Simulation summary

Formula & Space group & Method & Remark & E_f [eV atom⁻¹] \\
\hline
chalcopyrite BeSiN2 & I-42d & PBEsol & - & -1.37 \\
Sr2IrRuFe2Si4 & C222 & MACE-MPA-0 (machine-learned potential) & - & -0.56 \\
BiTeF & R-3m & r2SCAN & - & -1.20 \\
BaCa2P2 & P-3m1 & PET-OMAD-S (machine-learned potential) & - & -1.13 \\
Ba3Au2Cd2As4 & P-3m1 & PBEsol & - & -0.81 \\
MoPd5 & P-62m & HSE06 & - & -0.08 \\
ZrPt2Se6 & P-3m1 & r²SCAN+D3(BJ)-ATM & - & -0.83 \\
TaVC2 & Pmmn & GAM & doubtful: it includes the strain energy of another functional's geometry & 0.05 \\